First-principles data

Within RPBE, Ti diffusion along the coincidence interface of Ru(0001) with O-terminated α-quartz SiO2(0001) (coincidence-site match of 13:4 surface cells, θ = 13.9°, SiO2 strain -0.9%, -0.9%) (remark: the same calculation in r2SCAN missed its lab check; an idealized interface; may depend on the cell's width; metastable, as the host can rebuild around the defect) is found to have an interstitial or interstitialcy Ti defect energy, with the most stable Ti state there as zero of 0.00 eV.
I_i diffusion in RuSi (Pm-3m, no. 221) (stable configuration: substitutional I on the Si sublattice plus the ejected Si atom) was studied in r2SCAN+rVV10 on rescaled r2SCAN geometries (remark: not checked against measurements; the small cell strains the interstitial, raising its energy; the small cell strains the saddle, raising its energy), where its classical energy barrier to three-dimensional migration (no ZPE) equals 1.84 eV and its 3D diffusion barrier with r2SCAN zero-point correction equals 1.83 eV.
the gas-phase ligand exchange ScH2Cl + BH3 → ScH3 + BH2Cl was studied in CCSD(T)//ωB97X-D3(BJ) (remark: not checked against measurements), where its ΔHr(T = 298 K) equals 138.3 kJ mol⁻¹.
the dissociation of adsorbed CH3OH into adsorbed CH2OH and H on Rh(211) with 1.7 preadsorbed Cp ligands per nm² (1.78 nm² surface supercell) was studied in RPBE//rev-vdW-DF2 (remark: not checked against measurements; the search may have missed a lower arrangement of the layer), where its reaction energy for separately adsorbed reactants and products equals -0.28 eV.
Within harmonic transition-state theory on RPBE//rev-vdW-DF2, the reaction Hf(N(CH3)2)3(Cp)* + H* → Hf(N(CH3)2)2(Cp)* + HN(CH3)2* on Hf/N-terminated HfN(100) (remark: a lower path, on which other bonds change too, may exist; only an estimate, as no saddle converged) is found to have a 200 °C forward rate constant per site at unit coverages, log10(k/s⁻¹) of -7.3, a 300 °C forward rate constant per site at unit coverages, log10(k/s⁻¹) of -3.4, a 400 °C forward rate constant per site at unit coverages, log10(k/s⁻¹) of -0.7 and a 300 °C reverse rate constant per site at unit coverages, log10(k/s⁻¹) of -10.5.
A Cl_i center in CNb (Fm-3m, no. 225) (lowest-energy site, Cl referenced to HCl with H2 as by-product) was studied in PBEsol on rescaled r2SCAN geometries (remark: not checked against measurements; the defect's cell may have distorted, which slightly raises its energy; the small cell strains the interstitial, raising its energy), where its E_sol (no ZPE) equals 7.56 eV and its solution energy with zero-point vibrational energy (ZPVE) evaluated at the r2SCAN level equals 7.57 eV.
the H adatom on Cp-covered Ir(111) (1.2 Cp nm⁻²) (1.61 nm² surface supercell) was studied in RPBE//rev-vdW-DF2 (remark: the same calculation in rev-vdW-DF2 missed its lab check on clean surfaces; the clean surface's cell may differ in width), where its ΔΔE_ads vs. clean surface (positive = weaker binding) equals 0.02 eV.
The reaction Si-O + NH3 → Si-NH2 + H-O of one molecule with one Si-O bond in amorphous SiOₓ with x = 1.5 (modelled as Si44O66) (at one 1.61 Å bond picked as typical, with the attacked Si bonded to 4 O, and the leaving O to 2 Si at an angle of 165° to the bond) was studied in PBE0-D3(BJ) on r2SCAN+rVV10 geometries (remark: barely checked against measurements; the glass is a bond-switching model; probably about 0.2 eV too low, to judge by coupled cluster on molecules), where its ΔE‡ (relative to the separated gas molecule and glass) equals 2.00 eV.
The Si_Zr–C_O pair in monoclinic O2Zr (P21/c, no. 14) (charge -1, spin 1/2, on the O site with 4 Zr at a mean 2.21 Å, about C1 symmetry, nucleus: Zr with 6 O at 2.03 to 2.35 Å and 1 C at 2.35 Å, 2.35 Å from the atom with the most spin) was studied in PBEsol on HSE06 geometries (remark: this charge is never the stable one), where its quadrupolar coupling constant of ⁹¹Zr equals -34.0 MHz and its ∫(ρ↑ − ρ↓) dV over the atom's Voronoi cell equals 0.027 electrons.
Within ωB97M-V/SMD//B3LYP-D4, the first intermediate in the aqueous cleavage of the Si-N bond of Si(OH)F2-NHSiH3 (a cluster model of silicon nitride) by HF2⁻ with NH4⁺ (3 further explicit waters, etchant at 1 mol/L, its parts already together, associative path; at this point: adduct) is found to have a Wiberg bond index of the Si–N bond to the leaving group of 0.72, a central Si atomic charge (IAO) of 1.95 e and an IAO atomic charge on the departing N atom of -1.18 e.
Within BEEF-vdW on rev-vdW-DF2 geometries, an ordered monolayer of the amine C10H6F17N (R-NH2 → RNH2*, R = 1H,1H,2H,2H-perfluorodecyl) on bare Ni(111) (2.4 molecules per nm², 1 per cell) (remark: not checked against measurements; uncertain by about 0.2 μB) is found to have a change in spin moment of the ferromagnetic slab upon adsorption of -0.2 μB per molecule.
Within RPBE//rev-vdW-DF2, the reaction SiH3Cl* → SiH3* + Cl* on Si-terminated NiSi2(111) precovered with 1.7 PF3 per nm² (1.15 nm² surface supercell) (remark: not checked against measurements; an adsorbed state may be short-lived) is found to have a reaction energy for separately adsorbed reactants and products of -0.99 eV.
An O atom (bonded to 1 In, 1 Ga and 1 Zn; 2.57 Å from the defect) at an O vacancy holding two H (charge +2; as one H on metal and a hydroxyl; the missing O was bonded to 2 In, 1 Ga and 1 Zn; nearest metals Zn at 1.8 Å, Ga at 1.9 Å, In at 2.8 Å, In at 2.8 Å and In at 3.2 Å) in a-InGaZnO (In:Ga:Zn = 3:2:1) was studied in LAK on r2SCAN geometries (remark: such values missed their lab check; a learned potential made the glass), where its NQCC C_Q for ¹⁷O equals 3.02 MHz.
Within LAK on r2SCAN geometries, a Ga atom (with a share of the trapped electrons; neighbours O at 1.83, 1.91 and 1.94 Å; nearest metal Ga at 2.43 Å; 2.36 Å from the defect) at an O vacancy holding one H (charge -1; as H on metal; the missing O was bonded to 2 In and 1 Ga; nearest metals In at 1.6 Å, Ga at 2.4 Å, In at 2.4 Å, Ga at 2.8 Å and Zn at 3.1 Å) in amorphous In-Ga-Zn oxide (In:Ga:Zn = 2:3:1) (remark: such values missed their lab check; a learned potential made the glass; metals trap two of the electrons, and in HSE06 such forms are almost never as stable as charge +1) is found to have a C_Q (e²qQ/h) of ⁷¹Ga of -18.2 MHz and a ηQ of 0.34.
Sn on Ga's site near the interface of amorphous Al2O3 on β-Ga2O3(-201) (β-Ga2O3, 2.3 Å from interface 1) was studied in r2SCAN (remark: one site in one model; shallow levels aren't counted), where its stable charge across the gap of β-Ga2O3 equals 1 e.
Within PBEsol, the band of the antisymmetric Al-C stretch of CH3 bonded to Al (mixed with the rock of CH3 bonded to Al; the higher in wavenumber of 2 such; 2 modes per cell) at the reacting site after the step O-SiMe3* + Al2Me6 → O-Al2Me5* + SiMe4 (earlier: SiMe3(NMe2) binds at O-H and loses NMe2 as HNMe2) on α-Al2O3(0001) (hydroxylated, bridging OH: 15.3 nm⁻²) (1.4 nm² supercell) (remark: the product may have lower forms) is found to have an average interatomic distance in the bonds that stretch of 1.976 Å.
Within HSE06 on r2SCAN geometries, a Zn atom (bonded to 3 O; to 4 O without the defect; 2.43 Å from the defect) at an O vacancy holding one H (charge +1; as H on metal; the missing O was bonded to 5 Zn; nearest metals Zn at 1.9 Å, Zn at 2.0 Å, Zn at 2.1 Å, Zn at 2.4 Å and Zn at 2.5 Å) in non-crystalline In-Zn oxide of metal composition In:Zn = 1:2 (remark: such values missed their lab check; a learned potential made the glass) is found to have a zinc-67 quadrupolar coupling C_Q of 52.2 MHz.
The reaction SiCl4(g) → SiCl3* + Cl* (dissociative adsorption) at the two atoms of one dimer (bare Si and bare Si) on 3C-SiC(001)-2×1 with the rest of the surface covered by H (surface cell area 1.52 nm²) was studied in HSE06-D3(BJ)//r2SCAN+rVV10 (remark: not checked against measurements), where its binding energy before reaction (negative if bound) equals -0.65 eV and its E(product) − E(separated reactants) equals -3.32 eV.
rutile TiO2 with 1 Sc for Ti and 1 Cl for O in 16 formula units (lowest arrangement found, stress-free, space group Cm, the ideal rutile cell's axes a ≤ b, single domain at 0 K and fixed strain) was studied in PBEsol (remark: the same calculation in r2SCAN+rVV10 missed its lab check; the rutile cell can't hold a distortion that may lower it; the cell is polar, so this may be a frozen ferroelectric's response; undoped rutile TiO2 comes out much too soft), where its average static permittivity ⟨εs⟩ equals 150, its a-axis static dielectric constant equals 143, its b-axis static dielectric constant equals 143 and its zero-frequency relative permittivity for E ∥ c equals 165.
An O atom (bonded to 1 In, 1 Ga and 2 Zn; 2.69 Å from the defect) at an O vacancy holding two H (charge 0; as two H on metals; the missing O was bonded to 3 In and 1 Zn; nearest metals In at 2.0 Å, Zn at 2.3 Å, In at 2.5 Å, In at 2.5 Å and Zn at 2.6 Å) in a-InGaZnO (In:Ga:Zn = 2:1:3) was studied in LAK on r2SCAN geometries (remark: such values missed their lab check; a learned potential made the glass), where its NQCC C_Q for ¹⁷O equals -2.43 MHz.
Within r2SCAN with semicore states, an O atom (bonded to 3 In and 1 Ga at 1.94 to 2.26 Å) in amorphous In-Ga-Zn oxide (In:Ga:Zn = 3:1:1) (defect-free, quenched sample 5) (remark: such values missed their lab check; a learned potential made the glass) is found to have a NQCC C_Q for ¹⁷O of 2.29 MHz.
Within r2SCAN-D4//ωB97X-D3(BJ), the gas-phase protolysis IrCl3 + HN(CH3)2 → Ir(N(CH3)2)Cl2 + HCl (remark: the same calculation in ωB97M-V missed its lab check on activation energies; strong spin-orbit coupling is left out) is found to have a Δ‡H at 298 K (singlet PES, referenced to separated reactants) of 4.8 kJ mol⁻¹.
An O atom (bonded to 1 In and 2 Ga; 2.97 Å from the defect) at interstitial H (charge +1; as a hydroxyl; nearest metals In at 2.5 Å, Ga at 2.6 Å, In at 2.6 Å, Ga at 2.8 Å and In at 2.8 Å) in non-crystalline In-Ga oxide of metal composition In:Ga = 2:1 was studied in r2SCAN (remark: not checked against measurements; a learned potential made the glass; without the cell's charged background, about 0.2 eV higher per unit of positive charge; with the core hole its sign may differ), where its initial-state O 1s binding energy relative to the average for oxygen in the defect-free film equals 0.16 eV and its initial-state ΔBE(O 1s) vs. the same atom without the defect equals 0.03 eV.
Within PBEsol on HSE06 geometries, a Ru_Sn center in cassiterite (O2Sn) (charge 0, spin 1, about D2h symmetry, nucleus: Sn with 6 O at 2.06 to 2.07 Å, 3.7 Å from the atom with the most spin, mean of 4 alike) is found to have a ∫(ρ↑ − ρ↓) dV over the atom's Voronoi cell of 0.001 electrons.